Simulation summary

Within RPBE//rev-vdW-DF2, the reaction Hacac* → acac* + H* on Al/Co-terminated CoAl(110) (Hacac: acetylacetone (enol), acac: acetylacetonate) (remark: the reactant is unbound in this method, so this means little) is found to have a barrier height from the adsorbed reactant to the transition state of 0.28 eV.

An N atom (in C2H8NSi; bonded to 2 C and Si; accepting an H bond from O) of the adsorbed product of the step O-SiH(NMe2)2* → O-SiH2(NMe2)* + MeN=CH2 (earlier: SiH(NMe2)3 binds at O-H and loses NMe2 as HNMe2) on (101)-oriented α-cristobalite SiO2 with a single-silanol surface concentration of 4.9 × 10¹⁴ cm⁻² (areal coverage of 0.61 per square nanometer) was studied in PBEsol ΔSCF on r2SCAN+rVV10 geometries (remark: not checked against measurements; the product may have lower forms), where its shift in nitrogen 1s binding energy from that of nitrogen bonded to 2 C and Si in tris(dimethylamino)silane vapour equals 1.05 eV.

Within r2SCAN+rVV10, tricarbonyl(trimethylenemethane)ruthenium adsorbed on a full inhibitor layer of acetylacetone (enol) (bound by Hacac + OH* → C5H7O2* + H2O; 2.8 per nm²), less one molecule per cell, on native copper oxide modeled as Cu2O(100) with 5.6 bridging OH nm⁻² (A = 1.43 nm² per cell) (remark: not checked against measurements) is found to have a non-dissociative adsorption energy (negative if bound) of -0.64 eV.

Ti-doped tetragonal HfO2 (P42/nmc) with 12.5% of the cation sites substituted (lattice-matched to the polar phase's (001) plane under 0% biaxial strain, own minimum-energy orientation, cation disorder from a single Hf28Ti4O64 SQS) was studied in GGA-PBEsol (remark: the same calculation in r2SCAN+rVV10 missed its lab check; the tetragonal cell is distorted, and is tetragonal only on average), where its tr(ε^S)/3 (static, relative) equals 39.5, its static κ normal to the film at fixed strain, in-plane fourfold axis equals 48.4, its minimum principal value of the static relative permittivity tensor at fixed strain equals 19.4, its middle eigenvalue of the static dielectric tensor at fixed strain equals 46.8 and its maximum principal value of the clamped static dielectric tensor (constant strain) equals 52.2.

gaseous La(OH)2⁻ (anion of: dihydroxolanthanum) was studied in ωB97M-V//ωB97X-D3(BJ), where its ground-state multiplicity equals 1.

The reaction C11H19O2* + H2O → Hthd + OH* at a full inhibitor layer of 2,2,6,6-tetramethyl-3,5-heptanedione (enol) (bound by Hthd → C11H19O2* + ½ H2; 1.3 per nm²) on clean (110) facet of W (A = 1.48 nm² per cell) was studied in r2SCAN+rVV10 (remark: this method missed its lab check on layers' densities and losses), where its E(adsorbed products) − E(separated reactants) equals -0.15 eV, its ΔE_rxn (separated reactants → separated products) equals 2.76 eV, its ΔE_rxn (separated reactants → separated products, surface annealed) equals 2.34 eV and its gaseous product desorption energy equals 2.90 eV.

Within PBEsol on HSE06 geometries, Fe on In's site in bixbyite In2O3 in Ia-3 (charge +1, spin 2, on the In site with 6 O at a mean 2.19 Å, about C2 symmetry, nucleus: In with 6 O at 2.12 to 2.39 Å, 3.85 Å from the atom with the most spin, mean of 2 alike) (remark: the isotropic part lacks core polarization) is found to have an indium-115 isotropic HFC constant of 3.42 MHz and a ¹¹⁵In anisotropic HF coupling A_aniso (A∥ = A_iso + 2A_aniso) of 0.92 MHz.

Within PBE0-D3(BJ)/SMD//B3LYP-D4 with no outer waters, the aqueous conversion of [In(C5HF6O2)(H2O)4]²⁺ (octahedral, singlet, ligand bound by 2 carbonyl O) to [In(C5HF6O2)(H2O)6]²⁺ (square antiprismatic, singlet, ligand bound by 2 carbonyl O) (balanced by liquid water; ligand, in any protonation state: hexafluoroacetylacetonate) (remark: not checked against measurements) is found to have a standard Gibbs free energy change at 25 °C of 33.7 kJ mol⁻¹.

Within LAK ΔSCF on r2SCAN geometries, a Zn atom (neighbours O at 1.92, 2.00 and 2.06 Å; H at 1.65 Å; nearest metal Zn at 2.81 Å; 1.65 Å from the defect) at an O vacancy holding one H (charge +1; as H on metal; the missing O was bonded to 1 In and 2 Zn; nearest metals Zn at 1.8 Å, In at 2.0 Å, Zn at 2.8 Å, Zn at 2.9 Å and Zn at 3.0 Å) in amorphous In-Ga-Zn oxide (In:Ga:Zn = 1:1:2) (remark: not checked against measurements; a learned potential made the glass; without the cell's charged background, about 0.2 eV higher per unit of positive charge) is found to have a Zn 2p binding energy relative to the average for zinc in the defect-free film of 0.37 eV.

diffusion of interstitial Al along the Σ3(112)[1-10] symmetric tilt grain boundary of NiAl with the CsCl structure was studied in GGA-PBEsol (remark: not checked against measurements; a path might leave an antisite behind), where its [11-1] migration barrier equals 1.06 eV.

the reaction Rh(acac)(cod)(g) + 1/18 (CH3)3CNH2(g) → Rh(s) + 25/18 CH3CCH(g) + CH2CO(g) + 3 C2H4(g) + 1/18 HCN(g) + CO(g) (acac: acetylacetonate, cod: 1,5-cyclooctadiene) was studied in ωB97M-V with measured sublimation enthalpies (remark: this method missed its lab check), where its ΔH(298 K) of reaction equals 5.37 eV.

Within DD-PBE0 on HSE06 geometries, a Sn vacancy (VSn) in rutile SnO2 in P42/mnm (charge -1, spin 1/2, about C1 symmetry, nucleus: Sn with 6 O at 2.00 to 2.26 Å, 3.07 Å from the atom with the most spin) (remark: the state is in doubt; the isotropic part lacks core polarization) is found to have an isotropic ¹¹⁹Sn hyperfine coupling constant A_iso of 49.6 MHz and a ¹¹⁹Sn dipolar hyperfine coupling T (A∥ = a_iso + 2T) of -2.27 MHz.